{"compound": "SrZn3Sn2", "space_group": "C2/m", "method": "DFT-r2SCAN", "volume-normalized absorption cross section of a small nanosphere in water (400–700 nm) [μm²/μm³]": 11, "volume-normalized absorption cross section of a small nanosphere in water (700–1350 nm) [μm²/μm³]": 3.5}
{"compound": "CrMnAs", "space_group": "P4/nmm", "method": "DFT-r2SCAN", "volume-normalized absorption cross section of a small nanosphere in water (400–700 nm) [μm²/μm³]": 13, "volume-normalized absorption cross section of a small nanosphere in water (700–1350 nm) [μm²/μm³]": 4.2}